DFT results

r2SCAN+rVV10 run on ScNi2(111) (Fd-3m) grown on TaS2(0001) (P63/mmc) finished: work per unit area to separate the interface into two free surfaces = 2.77 J m-2, shortest interfacial contact distance = 2.15 Å, Φ(ScNi2) − Φ(TaS2) = -2.34 eV
r2SCAN+rVV10 run on RuAl(100) (Pm-3m) grown on CrO2(110) (P42/mnm), lattice match 4 finished: work per unit area to separate the interface into two free surfaces = 3.91 J m-2, shortest interfacial contact distance = 2.06 Å, Φ(RuAl) − Φ(CrO2) = -1.69 eV
r2SCAN+rVV10 run on FeSi(110) (P213) grown on MgB7(011) (Imma) finished: work per unit area to separate the interface into two free surfaces = 3.21 J m-2, shortest interfacial contact distance = 1.95 Å, interface dipole = 0.259 eV
r2SCAN+rVV10 run on Cs2P3(111) (Fmmm) grown on CaO(100) (Fm-3m), lattice match 2 finished: work per unit area to separate the interface into two free surfaces = 0.293 J m-2, shortest interfacial contact distance = 3.15 Å, interface dipole = -0.173 eV